Computed values

We ran PBEsol on a neutral Al-on-Nb antisite (Al_Nb) (14-fold site) in Nb3Ru4Al (No. 123) (calculated in a cell of 32 atoms) and found that its DOS within ~0.4 eV of E_F is 0.733 states/eV per atom.
When a (111)-oriented surface of Sc6In2N (No. 225) (thickness t = 20.6 Å) is calculated with r²SCAN, the DOS within ~0.2 eV of E_F is 1.014 states/eV per atom.